First-principles data

Q: What does harmonic transition-state theory on r²SCAN+rVV10//rev-vdW-DF2 give for the reaction Ru(acac)2(CO)2* → Ru(CH3C(O)CHC(CH2)O)(acac)(CO)2* + H* on Ru(0001) (acac: acetylacetonate) (remark: the same calculation in rev-vdW-DF2 missed its lab check on barriers)?
A: The log₁₀ of the forward rate constant k_f (s⁻¹) at 200 °C is 13.0, the log₁₀ of the forward rate constant k_f (s⁻¹) at 300 °C is 13.1, the log₁₀ of the forward rate constant k_f (s⁻¹) at 400 °C is 13.1, the log10 of the reverse rate constant in s⁻¹ at 300 °C, per site at unit coverages is -3.6 and the log10 of the reactive sticking coefficient at 300 °C is 0.0.

Task: estimate the r²SCAN on r²SCAN+rVV10 geometries result for a surface Si atom (bonded to 4 O; 2.4 Å below the surface's top heavy atom; one of 4 alike) of (101) facet of SiO₂ in the α-cristobalite phase capped with 4.9 F per nm².
Answer: initial-state Bader charge of Si (no core hole) 3.24 e and Bader charge of Si with the core hole (hole charge included) 3.53 e